First-principles data

1. BiBeNa [P4/nmm]: MS2 theoretical direct gap Eg,dir 0.328 eV
2. Ga2SeS [Cm], uniaxial [100] strain of -2%: HSE06+D3 theoretical direct gap Eg,dir 2.641 eV, strain energy 2.178 meV/atom, applied uniaxial stress (σ > 0 for tension) -1.409 GPa
3. Si2Ge3 [R3m], at 4.5 GPa: HSE06 hybrid DFT theoretical direct gap Eg,dir 1.678 eV
4. Be2KF5 [C2], uniaxial [001] strain of +1%: HSE06 hybrid DFT theoretical direct gap Eg,dir 9.473 eV, strain energy -0.048 meV/atom, applied uniaxial stress (σ > 0 for tension) 0.230 GPa
5. Pt3SnS8 [C2/m], (100)-plane biaxial strain: +2.4%, cell clamped out of plane: rev-vdW-DF2 theoretical direct gap Eg,dir 0.832 eV
6. ZnBa3P2O [P4/mmm], under an applied pressure of 1.5 GPa: evGW@r2SCAN theoretical direct gap Eg,dir 1.569 eV
7. tetragonal silver indium disulfide: HSE06 hybrid DFT theoretical direct gap Eg,dir 1.550 eV; vs experiment: band gap 1.9 eV (chalcopyrite, direct, at unspecified low temperature, electroreflectance)
8. TiLaNO2 [I2_12_12_1], biaxial ε∥ = +1%, (001) plane: r2SCAN meta-GGA theoretical direct gap Eg,dir 1.675 eV